DFT results

* HfSi₂ [Cmcm]: PBEsol + defect scattering theory (remark: not checked against measurements; may not be converged with the cell's size) residual resistivity per at.% excess Hf in the dilute limit, with Si vacancies at the 4c Si site having another Si as nearest neighbor at 2.39 Å 85.5 μΩ cm